Simulation summary

| Compound | Space group | System | Functional | Remark | Result |
|---|---|---|---|---|---|
| Ta2O5 | Cmmm | - | optPBE-vdW | - | softest optical mode frequency at q = 0 (negative if unstable) -25.72 cm^-1 |
| NbMoAg2Al4 | P-4m2 | - | DFT-PBEsol | - | softest optical mode frequency at q = 0 (negative if unstable) 85.15 cm^-1; ab-plane electron-phonon resistivity at 300 K 49.32 uOhm cm; phonon contribution to the c-axis resistivity at 300 K 49.03 uOhm cm; electron-phonon coupling constant λ 0.626; electronic mean free path ℓ at 300 K 3.711 nm |
| AgAu5Ga2 | I4/mmm | - | DFT-PBEsol | - | softest optical mode frequency at q = 0 (negative if unstable) -42.60 cm^-1 |
| Rb2PdF5 | P4/mmm | (100) in-plane biaxial strain of -2.4% | SevenNet-l3i5 (machine-learned potential) | - | softest optical mode frequency at q = 0 (negative if unstable) 50.53 cm^-1 |
| MgFe2SiP | I4mm | - | SevenNet-l3i5 (machine-learned potential) | - | softest optical mode frequency at q = 0 (negative if unstable) 155.9 cm^-1 |
| Hf2TiInC | P4/mmm | - | DFT-PBEsol | - | softest optical mode frequency at q = 0 (negative if unstable) 123.2 cm^-1 |
| HfTi2C3 | P3m1 | - | DFT-r2SCAN | - | softest optical mode frequency at q = 0 (negative if unstable) 115.7 cm^-1 |
| ZrTe2 | R-3m | - | rVV10 | - | softest optical mode frequency at q = 0 (negative if unstable) 19.96 cm^-1 |
| ZrTiSi | I4/mmm | +2.4% biaxial (001) strain at constant perpendicular cell length | DFT-HSE06 | - | softest optical mode frequency at q = 0 (negative if unstable) 134.2 cm^-1 |
| Ni5Au | P4/mmm | - | DFT-HSE06 | doubtful | softest optical mode frequency at q = 0 (negative if unstable) -300.7 cm^-1 |
| PdAuNiSn2 | P3m1 | - | SevenNet-0 (machine-learned potential) | - | softest optical mode frequency at q = 0 (negative if unstable) 33.83 cm^-1 |
| In2Al4N3As3 | P3m1 | on the lattice of Ga2Al4N3As3 | PET-MAD-S 1.6 (machine-learned potential) | - | softest optical mode frequency at q = 0 (negative if unstable) 20.93 cm^-1 |
| La4Pt4Bi3Sb | Imm2 | - | MACE-MPA-0 (machine-learned potential) | - | softest optical mode frequency at q = 0 (negative if unstable) -41.46 cm^-1 |
| LaSeBr | P4/nmm | - | r²SCAN+D3(BJ) | - | softest optical mode frequency at q = 0 (negative if unstable) 61.24 cm^-1 |
| SO3 | P21/c | (001) in-plane biaxial strain of +2.25% | r²SCAN+D3(BJ) | - | softest optical mode frequency at q = 0 (negative if unstable) 44.84 cm^-1 |
| BaPd3Au2 | P6/mmm | - | PET-OMat-S (machine-learned potential) | - | softest optical mode frequency at q = 0 (negative if unstable) 40.64 cm^-1 |
| FrRb2Ag3As2 | R-3m | - | DFT-HSE06 | - | softest optical mode frequency at q = 0 (negative if unstable) 38.26 cm^-1 |
| Ca4GeTe5 | I4 | - | PET-OMAD-S (machine-learned potential) | - | softest optical mode frequency at q = 0 (negative if unstable) 56.03 cm^-1; orientation-averaged phonon thermal conductivity at 300 K 3.100 W/m·K; κ_L (⊥ c, 300 K) 2.994 W/m·K; c-axis phonon thermal conductivity κ_ph at T = 300 K 3.313 W/m·K; isotopically pure lattice thermal conductivity κ_pure at 300 K, averaged over x, y and z 3.154 W/m·K |
| kesterite Ag2ZnSiSe4 | - | - | DFT (LDA) | - | softest optical mode frequency at q = 0 (negative if unstable) 23.51 cm^-1 |
| bixbyite Ga2O3 | - | - | LC-ωPBE+SOC | - | softest optical mode frequency at q = 0 (negative if unstable) 147.8 cm^-1 |
| ScGaZnO4 | R3m | - | DFT-r2SCAN | - | softest optical mode frequency at q = 0 (negative if unstable) 105.3 cm^-1; average high-frequency dielectric constant 4.041; isotropically averaged refractive index n(λ → ∞) 2.010; refractive index difference n_e − n_o -0.030 |
| InAsO4 | I-4 | - | MACE-MPA-0 (machine-learned potential) | - | softest optical mode frequency at q = 0 (negative if unstable) 105.2 cm^-1 |
| Mg2Cu3S4Te | R3m | +3% uniaxial strain along [0001], other dimensions held | PET-OMat-S (machine-learned potential) | - | softest optical mode frequency at q = 0 (negative if unstable) 24.95 cm^-1 |
| TaRhNiAu | I-4m2 | - | MACE-MPA-0 (machine-learned potential) | - | softest optical mode frequency at q = 0 (negative if unstable) 91.53 cm^-1 |